crystal, space group, system, theory, specific surface energy [J m⁻²]
PdNi5, P-3m1, "(10-10) surface, 6.6 Å film", PBEsol, 2.33